First-principles data

At the DFT (r2SCAN) level, MgGe(BO3)2 [R-3] shows an elastic constant (C11) of 418 GPa, an elastic constant (C12) of 112 GPa, an elastic constant (C13) of 71.3 GPa, an elastic constant (C33) of 236 GPa, an elastic constant (C44) of 75.3 GPa and an elastic constant (C14) of 19.6 GPa.
According to r2SCAN+rVV10, Ba2NiIr [R3m] (remark: elastically unstable) has an elastic constant (C11) of 83.5 GPa, an elastic constant (C12) of 37.9 GPa, an elastic constant (C13) of 3.3 GPa, an elastic constant (C33) of 23.8 GPa, an elastic constant (C44) of -0.9 GPa and an elastic constant (C14) of -0.1 GPa.
At the DFT (r2SCAN) level, Sc2Co5B4 [Fmmm, No. 69] shows an elastic constant (C11) of 424 GPa, an elastic constant (C12) of 101 GPa, an elastic constant (C13) of 119 GPa, an elastic constant (C22) of 309 GPa, an elastic constant (C23) of 176 GPa and an elastic constant (C33) of 408 GPa.
At the r2SCAN+rVV10 level, WMo3Te2Se6 [P3m1, No. 156] shows an elastic constant (C11) of 175 GPa, an elastic constant (C12) of 40.9 GPa, an elastic constant (C13) of 11.4 GPa, an elastic constant (C33) of 47.7 GPa, an elastic constant (C44) of 16.2 GPa and an elastic constant (C14) of 0.0 GPa.
At the DFT (r2SCAN) level, Mn2TiS4 [Cm, No. 8] shows an elastic constant (C46) of 0.6 GPa.
According to DFT (r2SCAN), Ti3PdAl2 [Cmmm, No. 65] has an elastic constant (C44) of 99.0 GPa, an elastic constant (C55) of 105 GPa and an elastic constant (C66) of 99.6 GPa.
At the DFT (r2SCAN) level, Ac2AsH2I [P-3m1, No. 164] shows an elastic constant (C11) of 110 GPa, an elastic constant (C12) of 27.6 GPa, an elastic constant (C13) of 24.7 GPa, an elastic constant (C33) of 76.9 GPa, an elastic constant (C44) of 32.8 GPa and an elastic constant (C14) of -3.8 GPa.
At the DFT (r2SCAN) level, Rh2PtZn4 [I4/mmm, No. 139] shows an elastic constant (C11) of 238 GPa, an elastic constant (C12) of 127 GPa, an elastic constant (C13) of 130 GPa, an elastic constant (C33) of 225 GPa, an elastic constant (C44) of 96.0 GPa and an elastic constant (C66) of 90.0 GPa.
According to DFT (r2SCAN), CsLiFeS2 [Cmme, No. 67] has an elastic constant (C44) of 15.6 GPa, an elastic constant (C55) of 25.5 GPa and an elastic constant (C66) of 20.3 GPa.
According to r2SCAN+rVV10, Ba6BiSb2P [P2_1/c, No. 14] has an elastic constant (C46) of -0.7 GPa.
According to r2SCAN+U, La2MnCrO6 [P2_1/c, No. 14] (remark: elastically unstable) has an elastic constant (C11) of 310 GPa, an elastic constant (C12) of 139 GPa, an elastic constant (C13) of 119 GPa, an elastic constant (C22) of 240 GPa, an elastic constant (C23) of 79.5 GPa and an elastic constant (C33) of 337 GPa.
At the DFT (r2SCAN) level, Sr2MgZn2Sn2(PO4)4 [P1] shows an elastic constant (C24) of 4.5 GPa, an elastic constant (C25) of -0.8 GPa, an elastic constant (C26) of -5.6 GPa, an elastic constant (C34) of -6.5 GPa, an elastic constant (C35) of 5.2 GPa and an elastic constant (C36) of -3.5 GPa.